Computed values

formula	symmetry	system	theory	remark	result
Mo2O3	R-3c	temperature: 300	Boltzmann equation in the hybrid HSE06	without scattering by spins, k-mesh untested	direction-averaged lattice thermal conductivity κ_lat at room temperature from the HSE06 phonon BTE 8.42 W/(m·K); LTC in the most thermally resistive direction at room temperature from the phonon Boltzmann equation at the HSE06 level 4.58 W/(m·K); κ_ph anisotropy ratio (max/min, 300 K, HSE06-BTE) 3.51
Sc6Sn2O	P-3m1	-	r²SCAN	-	density 4.84 g/cm^3; formation energy ΔE_cp relative to the most competing phases 6 meV atom⁻¹; cohesive energy E_c 4.89 eV atom⁻¹; density of states at the Fermi level 0.56 per eV per atom
CsPaO3	Pm-3m	wavelength: 266, thickness: 1000, diameter: 30, bias: 2, gap: G0W0, bands: semilocal	G0W0 from r2SCAN, with r2SCAN's spin-orbit correction	-	calculated photodiode band gap 5.00 eV
Y3Sc2Al3O12	Ia-3d	-	r2SCAN+rVV10	-	maximum M_2 (longitudinal acoustic mode) 0.11 10⁻¹⁵ s³/kg; highest value of the Brillouin figure n⁷p²/(ρv) 13.4 10⁻⁹ m² s/kg; orientation-averaged dn/dp 0.32 10⁻³ per GPa; max. stress optical coefficient (SOC) 2.28 per TPa
MgSc2Te4	C2/m	-	r2SCAN+rVV10	-	atomic volume 29.0 Å³/atom
SiAsS	P-1	-	HSE06	-	calculated bandgap energy 1.94 eV
La2ZnO4	Cmce	(100) surface	r²SCAN	may be polar	surface energy 1.98 J m-2
HgSnAs2 (211)	I-42d	-	r2SCAN+rVV10	-	surface energy 0.58 J m-2
HfNbP	Pnma	-	r²SCAN	-	atomic volume 16.7 Å³/atom
Hf2TiO6	Pbcn	-	r2SCAN+rVV10	-	compression modulus 135 GPa
InO	I4/mmm	-	r2SCAN+rVV10	-	E_f -1.57 eV atom⁻¹
L12 ScIr3	Pm-3m	-	Eliashberg theory (on r2SCAN's linear response, with PBEsol's spin-orbit correction)	-	Sommerfeld constant from r2SCAN with any spin-orbit coupling correction included 20.17 mJ/(mol K²); anisotropic Eliashberg T_c (r2SCAN, with any spin-orbit correction) 6.5 K; λ 0.83; isotropic Migdal–Eliashberg critical temperature 6.8 K; superconducting gap variation across the Fermi surface (r2SCAN, SOC-corrected where applicable) 31 %; r2SCAN London penetration depth λ_L in the clean limit, including any SOC correction 48 nm